DFT-r2SCAN gives Al1 Pd5 Sc6 (space group Cmmm) a mean Bader charge (Sc) of 1.56 e, a mean Bader charge (Pd) of -1.72 e and a mean Bader charge (Al) of -0.75 e. DFT-r2SCAN predicts that Al2 Nb1 Pd1 (space group P4/mmm) has a wavelength (dip in reflectance) of 520 nm and a reflectance (dip in reflectance) of 48 %. r2SCAN+U gives TlCo(SO4)2 (space group C2/m) a largest spin moment within a sphere of 3.06 μB. DFT-r2SCAN gives SrYb2(PO4)2·2H2O (space group C2/m) an energy of formation of -2.4 eV per atom. DFT-r2SCAN predicts that Gd1 K3 Nb2 O8 (space group P-3m1) has a mean electron mass of 1.10 electron masses. r2SCAN+rVV10 gives C13H16O3 (space group P21) a volume of 8 Å³ per atom. DFT-r2SCAN predicts that Au4 Ga2 Zn1 (space group R-3m) has a wavelength (dip in reflectance) of 480 nm and a reflectance (dip in reflectance) of 67 %. r2SCAN+rVV10 gives Ba1 La5 Se6 (space group C2/m) a mean Bader basin volume (Ba) of 26.1 Å³, a mean Bader basin volume (La) of 23.9 Å³ and a mean Bader basin volume (Se) of 33.9 Å³. DFT-r2SCAN gives MnNi2Ga2 (space group P-3m1) a states at the Fermi level of 0.40 per eV per atom. r2SCAN+U predicts that VO(SO4)·H2O (space group P212121) has a computed least direct gap of 1.38 eV. r2SCAN shifted to the HSE06 gap predicts that CsAg3F6 (space group P1) has a refractive index at 589 nm (at 46° from b) of 2.26, a refractive index at 589 nm (at 45° from c) of 2.55 and a refractive index at 589 nm (at 44° from a) of 3.88. r2SCAN+rVV10 gives Ir1 Pd5 Se12 (space group C2/m) a mean Bader charge (Pd) of 0.29 e, a mean Bader charge (Ir) of 0.26 e and a mean Bader charge (Se) of -0.14 e. DFT-r2SCAN gives caesium sulfamate (CsNH2SO3) (space group P21/c) an elastic constant (C44) of 6.5 GPa, an elastic constant (C55) of 8.2 GPa, an elastic constant (C66) of 10.6 GPa, an elastic constant (C15) of 1.1 GPa, an elastic constant (C25) of -1.1 GPa and an elastic constant (C35) of 0.2 GPa. DFT-r2SCAN gives Ir1 Ru1 Ta1 Zn1 (space group F-43m) a mean Bader charge (Ta) of 1.58 e, a mean Bader charge (Ru) of -0.64 e, a mean Bader charge (Ir) of -1.35 e and a mean Bader charge (Zn) of 0.42 e. DFT-r2SCAN predicts that Zr2Rh2Zn (space group Immm) has a states at the Fermi level per eV per atom of its element (Zr 4d) of 1.32, a states at the Fermi level per eV per atom of its element (Rh 4d) of 0.36 and a states at the Fermi level per eV per atom of its element (Zn 3d) of 0.016. DFT-r2SCAN gives As2 Cu5 Sr1 (space group Immm) a colour CIELAB (L*) of 66, a colour CIELAB (a*) of -6, a colour CIELAB (b*) of -6 and a colour CIELAB (C*) of 8.